Simulation summary

[r2SCAN] lithium copper oxide Li4Cu3O6 (#8): states at the Fermi level per eV per atom of its element (Cu 3d) = 0.28, states at the Fermi level per eV per atom of its element (O 2p) = 0.20
[r2SCAN] Ir2Mg2PdY3Zn (#38): plasma frequency = 3.40 eV, rms Fermi velocity = 3.57 ×10⁵ m/s, resistivity times mean free path = 16.7 ×10⁻¹⁶ Ω m², lowest plasma frequency = 3.03 eV, highest plasma frequency = 3.95 eV, resistivity times mean free path along best axis = 12.3 ×10⁻¹⁶ Ω m²
[r2SCAN] Cu2PdO4 (P-1): bulk modulus = 161 GPa
[r2SCAN] palladium platinum boride Pd3PtB (#71): mean Bader charge (Pd) = -0.04 e, mean Bader charge (Pt) = -0.35 e, mean Bader charge (B) = 0.47 e
[r2SCAN] uranium chromium carbide UCr4C4 (#87): states at the Fermi level per eV per atom of its element (U 6d) = 0.13, states at the Fermi level per eV per atom of its element (U 5f) = 0.98, states at the Fermi level per eV per atom of its element (Cr 3d) = 0.49, states at the Fermi level per eV per atom of its element (C 2p) = 0.050
[r²SCAN+rVV10] strontium lead cadmium chloride Sr2PbCdCl8 (#10): nearest neighbours (Cd–Cl) = 2.64 Å, nearest neighbours (Pb–Cl) = 2.85 Å, nearest neighbours (Sr–Cl) = 2.86 Å
[r²SCAN+rVV10] strontium manganese antimonide SrMn2Sb2 (#164): energy above hull = 0.0 meV/atom, cohesive energy = 3.55 eV/atom, density = 5.27 g/cm³, formation energy with spin-orbit coupling = -0.661 eV/atom
[r2SCAN] intermetallic PdAl3 (#11): interband ε2 (3 eV) = 19, interband ε2 (5 eV) = 5.6
[r2SCAN] potassium silver cerium fluoride KAgCeF6 (#147): nearest neighbours (Ce–F) = 2.21 Å, nearest neighbours (Ag–F) = 2.40 Å, nearest neighbours (K–F) = 2.73 Å
[r²SCAN+rVV10] indium tin arsenide In2SnAs3 (#44): mean Bader charge (In) = 0.80 e, mean Bader charge (Sn) = 0.71 e, mean Bader charge (As) = -0.77 e
[r²SCAN+U] MnO9P3Rb (#62): electron density of states mass = 0.54 m_e, effective density of conduction states at 300 K = 9.9e+18 per cm³, distance to the next conduction band of its spin = 0.85 eV, hole density of states mass = 20 m_e, effective density of valence states at 300 K = 2.3e+21 per cm³, distance to the next valence band of its spin = 0.00 eV
[r²SCAN+rVV10] rubidium silver copper chloride RbAgCu2Cl4 (#23): shear modulus = 6.8 GPa, Young's modulus = 18.2 GPa, Poisson ratio = 0.33, density = 3.85 g/cm³, hydrostatic bulk modulus = 17.4 GPa, universal anisotropy index = 0.40
[r2SCAN] magnesium rhodium silicide MgRh2Si (#123): plasma frequency = 4.98 eV, rms Fermi velocity = 5.88 ×10⁵ m/s, resistivity times mean free path = 14.5 ×10⁻¹⁶ Ω m², lowest plasma frequency = 4.82 eV, highest plasma frequency = 5.28 eV, resistivity times mean free path along best axis = 9.79 ×10⁻¹⁶ Ω m²
[r²SCAN+rVV10] Ba3In2As4 (C2/m): mean electron effective mass = 0.34 m_e
[r2SCAN] hafnium zirconium carbide Hf2ZrC3 (#164): absorption of a small sphere in water (400 to 700 nm) = 16 μm²/μm³, absorption of a small sphere in water (700 to 1350 nm) = 6.7 μm²/μm³
[r²SCAN+U shifted to the HSE06 gap] double perovskite MnNiO6Sm2 (remark: 4f levels left out): onset of direct absorption at 1 per μm = 3.34 eV, calculated onset above band gap = 0.40 eV, onset of direct absorption at 10 per μm = 3.40 eV, direct absorption at 589 nm = 0.00 per μm, efficiency of an ideal solar cell 0.5 μm thick by direct absorption = 1.7 %
[r2SCAN] Ta2Ni21B6 (Fm-3m): elastic constant (C11) = 393 GPa, elastic constant (C12) = 197 GPa, elastic constant (C44) = 103 GPa
[r2SCAN] intermetallic Ca2RhIn3 (#194): states at the Fermi level = 0.48 per eV per atom
[r2SCAN] Hf2ZrN4 (Cmcm): quadrupole coupling size (Zr) = 66.9 MHz, highest NQR line (Zr) = 18.4 MHz
[r2SCAN] intermetallic Ta4Nb5W2 (#2): states at the Fermi level per eV per atom of its element (Ta 5d) = 1.01, states at the Fermi level per eV per atom of its element (Nb 4d) = 0.98, states at the Fermi level per eV per atom of its element (W 5d) = 0.68
[r2SCAN] La5Sc4In4 (I4/m): quadrupole coupling size (In) = 103 MHz, highest NQR line (In) = 17.2 MHz
[r2SCAN] intermetallic LaMg2Ga6 (#191): quadrupole coupling size (Mg) = 1.56 MHz, highest NQR line (Mg) = 0.467 MHz, field gradient Vzz (Ga) = -6.59 ×10²¹ V/m², field gradient's asymmetry (Ga) = 0.75, quadrupole coupling size (Ga) = 27.2 MHz, highest NQR line (Ga) = 14.8 MHz
[HSE06] lithium chromium fluoride LiCrF4 (#14): calculated least direct gap = 5.18 eV
[r²SCAN+rVV10] platinum iridium telluride PtIrTe4 (#10): permittivity at 633 nm (ε1) = 2.2, permittivity at 633 nm (ε2) = 22
[r2SCAN] HO3PTl (#14): mean electron effective mass = 0.82 m_e
[r²SCAN+rVV10] manganese gallium selenide Mn2Ga2Se5 (#164): net magnetic moment = 0.0 μB/atom
[r2SCAN] intermetallic SrRuSn3 (#107): resistivity times mean free path along worst axis = 17.0 ×10⁻¹⁶ Ω m²
[r2SCAN] vanadium nickel germanide VNi12Ge3 (#123): electrons per atom (filled shells, Ge 4p) = 3.1, band centre from the Fermi level (filled shells, Ge 4p) = -5.14 eV
[r2SCAN] barium platinum zinc germanide BaPtZn2Ge (#107): interband ε2 (3 eV) = 10, interband ε2 (5 eV) = 4.7
[r2SCAN] intermetallic SrCoPdAl5 (#44): resistivity times mean free path along worst axis = 20.3 ×10⁻¹⁶ Ω m²
[r²SCAN+rVV10] In2Se3 (Cc): elastic constant (C44) = 12.8 GPa, elastic constant (C55) = 14.0 GPa, elastic constant (C66) = 16.5 GPa, elastic constant (C15) = 6.5 GPa, elastic constant (C25) = -6.6 GPa, elastic constant (C35) = -1.2 GPa
[r²SCAN+rVV10] C12H10Cl2HgN4 (#2): shear modulus = 5.4 GPa, Young's modulus = 14.3 GPa, Poisson ratio = 0.33, density = 2.43 g/cm³, hydrostatic bulk modulus = 13.9 GPa, universal anisotropy index = 4.8